Task: estimate the r2SCAN result for an atomically thin sheet of tetragonal VSiTe (P4/nmm) (1 layer) (remark: doubtful: it includes the strain energy of another functional's geometry).
Answer: formation energy per atom -0.33 eV/atom

Q: What does HSE06 give for a (010) slab of orthorhombic Sr2CaAu (Pnma) (10.3 Å film)?
A: The work function φ is 2.57 eV.

Task: estimate the SevenNet-0 (machine-learned potential) result for Cr2Al3 (P4132).
Answer: lowest zone-center optical phonon frequency (negative if imaginary) -125.1 cm-1

Task: estimate the PBEsol result for monoclinic ordered RbNaCuSb0.5P0.5 (Pm).
Answer: avg. distance from P to its 2 NNs 2.201 Å and avg. distance from Sb to its 2 NNs 2.514 Å

Q: What does HSE06 give for cubic Sc6In2N (Fm-3m) (remark: doubtful: it includes the strain energy of another functional's geometry)?
A: The formation energy per atom is -0.81 eV/atom.

Task: estimate the r2SCAN result for the (110) surface of Ta2Mo (I4/mmm) (11.3 Å film).
Answer: mean density of states in a window of roughly ±0.2 eV centred on EF 0.817 states/eV per atom

Task: estimate the r2SCAN result for a neutral Zn-site vacancy in tetragonal ZrPd6Zn (P4/mmm) (32-atom cell, from the pure elements).
Answer: defect formation enthalpy ΔHf 2.50 eV

Task: estimate the r2SCAN result for Cl substituting for O (site 1 of 2) in rhombohedral Mn2FeMoO6 (R3) (1 in 24) (remark: doubtful: the cells may differ in a second way, such as a distortion that only some of them made, so their differences needn't come from the stated change).
Answer: substitution energy E_sub 2.53 eV

Task: estimate the r2SCAN+D3(BJ) result for a sheet of NaTaOCl4 (C2/m) (2 layers) (remark: doubtful: the cells may differ in a second way, such as a distortion that only some of them made, so their differences needn't come from the stated change).
Answer: ionisation energy 8.29 eV

Task: estimate the PET-OMAD-S (machine-learned potential) result for hexagonal IrB3 (P-6m2).
Answer: formation energy per atom -0.06 eV/atom

Q: What does HSE06 give for Ni substituting for Fe in cubic V3Fe (Pm-3n) (1 in 8)?
A: The substitution energy E_sub is -1.52 eV.

Task: estimate the HSE06 result for monoclinic Ti2Se3 (P21/m) (remark: doubtful: it includes the strain energy of another functional's geometry).
Answer: formation energy per atom -1.32 eV/atom

Q: What does SevenNet-l3i5 (machine-learned potential) give for tetragonal AgZn2AlSe4 (I-42m)?
A: The volume per atom is 24.5 A^3/atom.

Q: What does HISS give for a (11-20) slab of rhombohedral ordered Cd0.25Zn0.75S (R3m) (7.7 Å film) (remark: doubtful: it includes the strain energy of another functional's geometry)?
A: The surface energy per unit area is 0.43 J m-2.

Task: estimate the r2SCAN+SOC result for trigonal Mg6RhAg2 (P-3m1).
Answer: mean density of states in a window of roughly ±0.2 eV centred on EF 0.364 states/eV per atom

Task: estimate the HSE06 result for a neutral Ga-site vacancy in tetragonal Ru2GaP (P4/mmm) (32-atom cell) (remark: doubtful: the average over energy may be far from the value at the Fermi level itself, and can even change the other way).
Answer: mean density of states in a window of roughly ±0.4 eV centred on EF 0.225 states/eV per atom

Task: estimate the MACE-MPA-0 (machine-learned potential) result for monoclinic Ca3Sc2HfAs6 (C2/m).
Answer: formation energy per atom -1.15 eV/atom

Task: estimate the r2SCAN result for a neutral Li interstitial in Ni4ZnO8 (R-3m) (26-atom cell) (remark: not the ground state).
Answer: mean density of states in a window of roughly ±0.4 eV centred on EF 0.194 states/eV per atom, DOS spin polarization near EF 86.59 %, total magnetic moment per cell 5 μ_B and largest atomic spin magnetic moment 1.556 μ_B

Task: estimate the LDA result for a (100) film of YbRu2Si2 (about 8 Å thick) (remark: 4f levels left out).
Answer: calculated band gap Eg 0.00 eV

Q: What does SevenNet-0 (machine-learned potential) give for a neutral K-site vacancy in tetragonal potassium manganese trichloride (I4/mcm) (30-atom cell, from the pure elements)?
A: The defect formation enthalpy ΔHf is 3.41 eV.

Task: estimate the HSE06 result for In3Ga3AlSb7 (Cm).
Answer: calculated largest energy gap near the Fermi level 0.266 eV and calculated energy of the lowest unoccupied state relative to the highest occupied state 0.266 eV

Q: What does SOGGA11 give for orthorhombic TaVCo (Ima2)?
A: The formation energy per atom is -0.17 eV/atom.

Task: estimate the r2SCAN result for LaAuZn2Si (Imm2).
Answer: mean density of states in a window of roughly ±0.2 eV centred on EF 0.337 states/eV per atom

Task: estimate the rVV10 result for an atomically thin sheet of monoclinic TiSnPt2Se8 (Cm) (1 layer).
Answer: energy of cleavage 0.40 J m-2

Task: estimate the r2SCAN result for cubic LiCaCoH6 (F-43m).
Answer: formation energy per atom -0.49 eV/atom

Q: What does PBEsol give for tetragonal FeCo2Pt (P4mm)?
A: The bulk modulus B0 is 235 GPa.

Task: estimate the r2SCAN result for a (110) slab of tetragonal CoSn4 (I41/acd) (4.3 Å film).
Answer: surface energy per unit area 0.65 J m-2

Task: estimate the r2SCAN result for Se substituting for S in ε-diindium trisulfide (1 in 24).
Answer: substitution energy E_sub 0.28 eV

Q: What does PBEsol give for rhombohedral La3Mn2Sb3O14 (R-3m)?
A: The largest atomic spin magnetic moment is 4.226 μ_B.

Task: estimate the vdW-DF-C09 result for Si substituting for P (site 2 of 3) in rhombohedral AlB6N4P3 (R3m) (16.7% Si).
Answer: calculated energy of the lowest unoccupied state relative to the highest occupied state 0.000 eV

Q: What does r2SCAN give for Te substituting for Cu in rhombohedral perovskite LaCuO3 (1 in 8)?
A: The mean density of states in a window of roughly ±0.4 eV centred on EF is 0.242 states/eV per atom.

Task: estimate the r2SCAN result for tetragonal Au4Al3 (I4/mmm).
Answer: mean density of states in a window of roughly ±0.2 eV centred on EF 0.124 states/eV per atom